According to HSE, Ni1 Si1 Sr2 (R3m) has a theoretical band gap Eg of 0.00 eV.

According to r²SCAN, Al1 Am3 Ni1 S7 (P6₃) has an average Ni Bader charge of 0.80 e, an average Al Bader charge of 2.35 e, an average Am Bader charge of 1.79 e and an average S Bader charge of -1.22 e.